Computed values

Crystal & Space group & System & Functional & Remark & Initial-state Al 2p binding-energy shift from the perfect crystal (one atom 4.5 Å from the defect's centre) [eV] & Initial-state Al 2p binding-energy shift from the perfect crystal (mean over 2 atoms 4.6 Å from the defect's centre) [eV] \\
\hline
alpha-aluminum(III) oxide & R-3c, no. 167 & carbon incorporated on the aluminum sublattice paired with carbon incorporated on the aluminum sublattice, net charge +2 e & r2SCAN meta-GGA & such values missed their lab check, which had only other elements & 0.78 & 0.90 \\